First-principles data

| crystal | space group | theory | result |
|---|---|---|---|
| Cd₃KCs₄F₁₂ | Im3̄m | r2SCAN meta-GGA | nearest neighbours (Cd–F) 2.08 Å; nearest neighbours (K–F) 2.47 Å; nearest neighbours (Cs–F) 3.22 Å |
| NiSiAsP₂ | Cm | r2SCAN meta-GGA | nearest neighbours (Ni–P) 2.26 Å; nearest neighbours (Ni–Si) 2.28 Å; nearest neighbours (Si–P) 2.29 Å; nearest neighbours (As–P) 2.36 Å |
| Rh₂BaB₂ | Fddd | r2SCAN meta-GGA | states at the Fermi level per eV per atom of its element (Ba 5d) 0.22; states at the Fermi level per eV per atom of its element (Rh 4d) 0.18; states at the Fermi level per eV per atom of its element (B 2p) 0.23 |
| Ti₈C₄ON₃ | R3̄m | r2SCAN meta-GGA | electrons per atom (filled shells, Ti 3d) 2.6; band centre from the Fermi level (filled shells, Ti 3d) -3.82 eV; electrons per atom (filled shells, C 2p) 3.4; band centre from the Fermi level (filled shells, C 2p) -3.81 eV; electrons per atom (filled shells, O 2p) 5.0; band centre from the Fermi level (filled shells, O 2p) -6.74 eV |